Computed values

Compound	Symmetry	System	Method	Remark	Result
Mo2IrSi3	P4/mmm, tetragonal	+3% biaxial strain parallel to (110), zero out-of-plane strain	HSE03	-	calculated bandgap energy 0.0 eV
Pd2PtAl	P4/mmm, tetragonal	-	PET-OMAD-S (machine-learned potential)	-	volume per atom 14 Å³/atom
Cu2SnTe3	Imm2, orthorhombic	+1.6% biaxial strain parallel to (001)	PET-MAD-S 1.6 (machine-learned potential)	-	volume per atom 29 Å³/atom
RbCsCd2As2	P-3m1	-	r2SCAN	-	formation enthalpy -0.5 eV atom⁻¹
BeCdGe2As4	I-4, tetragonal	+2% uniaxial deformation along [001]	DSH+SOC	-	calculated E_g^dir 0.927 eV
Rb2LiYI6	Fm-3m	-	PBEsol	-	formation enthalpy -1.6 eV atom⁻¹
ordered Ba0.5Ca0.5S	P6_3/mmc, hexagonal	-	PBEsol	-	volume per atom 26 Å³/atom
Na2Li2Zn2Se3S	Cm, monoclinic	-	PBEsol	-	v_L (polycrystal) 4.120 km s⁻¹; speed of sound (shear waves, polycrystal) 2.335 km s⁻¹; Debye temperature from elastic constants 285.4 K
stannite Cu2ZnGeS4	-	-	HSE06	-	volume per atom 19 Å³/atom
LaHg3Al	I4mm	-	HSE06	without LO-TO splitting	top zone-centre optical mode 299 cm^-1
SrIrGe2	R-3m, rhombohedral	+1.5% biaxial strain parallel to (0001)	PBEsol	-	lattice strain Δd/d_0 of the (0001) planes -1.409 %
Nb5Zn	P-62m, hexagonal	in the Zr5Zn lattice	optB86b-vdW	-	calculated bandgap energy 0.0 eV